[r²SCAN] Ca2Pd2Zn15 intermetallic in R-3m, No. 166: interband ε2 (0.5 eV) = 152, interband ε2 (0.75 eV) = 89, interband ε2 (1 eV) = 67, interband ε2 (1.25 eV) = 46, interband ε2 (1.5 eV) = 27, interband ε2 (2 eV) = 15
[r²SCAN] calcium palladium indium germanide (Ca2Pd3InGe4) in P-4m2, No. 115: reflectance (450 nm) = 36 %, reflectance (550 nm) = 47 %, reflectance (633 nm) = 59 %, reflectance (650 nm) = 61 %
[r²SCAN] strontium copper silicide (SrCu3Si2) in C2/m, No. 12: formation energy = -0.28 eV/atom
[r2SCAN+U] bismuth zinc iron oxide (Bi2ZnFeO6) in R3, No. 146: mean Bader charge (Bi) = 2.05 e, mean Bader charge (Zn) = 1.37 e, mean Bader charge (Fe) = 1.89 e, mean Bader charge (O) = -1.23 e